First-principles data

- PbSiS4 (space group I-4, #82), at 1.5 gigapascals: GLLB-SC theoretical smallest valence-to-conduction band gap at the same k-point 1.706 eV